Simulation summary

At the rev-vdW-DF2 level, the CHC(O)NC/Ru(10-15) adsorption system shows a C-O bond length within the adsorbate of 1.28 Å.
According to rev-vdW-DF2, HCHO adsorbed on the Al/Co-terminated CoAl(110) surface has a C-O bond length within the adsorbate of 1.39 Å.
According to rev-vdW-DF2, CH2C(O)NC adsorbed on Ni(111) has a C-O bond length within the adsorbate of 1.29 Å.
At the rev-vdW-DF2 level, Ti(CH3CH(CH3)O)3(NH2) adsorbed on N/Ti-terminated TiN(100) shows a C-O bond length within the adsorbate of 1.42 Å and a Ti-N bond length within the adsorbate of 2.08 Å.
According to rev-vdW-DF2, MoCp(CO)(NO) adsorbed on Mo(110) has a C-O bond length within the adsorbate of 1.35 Å, a Mo-N bond length within the adsorbate of 2.10 Å and a N-O bond length within the adsorbate of 1.48 Å.
According to rev-vdW-DF2, Al(CH3CH(CH2)CH3)(CH3CH(CH3)O) adsorbed on Al-terminated γ-TiAl(110) has a C-O bond length within the adsorbate of 1.46 Å.
According to rev-vdW-DF2, CH3CCHC(CH3)O adsorbed on Al/Sc-terminated Al3Sc(111) has a C-O bond length within the adsorbate of 1.38 Å.
At the rev-vdW-DF2 level, Rh(CH2CHCH2)(CO)2 adsorbed on RhSi(011) (MnP type, b < a < c setting) with Si termination shows a C-O bond length within the adsorbate of 1.18 Å.
According to rev-vdW-DF2, surface-bound Al(CH3CH(CH2)CH3)(CH3O) on Al3Ta (110), Al-terminated has a C-O bond length within the adsorbate of 1.44 Å.
According to rev-vdW-DF2, TaCp(CO) adsorbed on N-terminated ε-TaN(10-11) has a C-O bond length within the adsorbate of 1.36 Å.
According to rev-vdW-DF2, Al(dmap)(CH3)2 adsorbed on Al-terminated θ-CuAl2(001) (dmap: 1-dimethylamino-2-propoxide) has a C-O bond length within the adsorbate of 1.45 Å and a longest C-N bond length within the adsorbate of 1.49 Å.
At the rev-vdW-DF2 level, Ir(Me-amd)(CO)2 adsorbed on Ir(111) (Me-amd: N,N'-dimethylacetamidinate) shows a C-O bond length within the adsorbate of 1.18 Å.